Simulation summary

crystal	space group	case	method	result
MnAl2	Fddd	(010) slab, 5.9 Å thick	HSE06 hybrid DFT	electronic density of states near the Fermi level (within about 0.2 eV) 0.334 states/eV per atom; spin polarization ratio near the Fermi energy -37.55 %; largest single-site spin moment (m_max) 3.572 μB
Ru5Ni	R32	(10-10) slab, 4.0 Å thick	r2SCAN meta-GGA	mean nearest-neighbor separation 2.425 Å; slab thickness d between the centres of the outermost atoms 2.515 Å; shortest interatomic contact 2.344 Å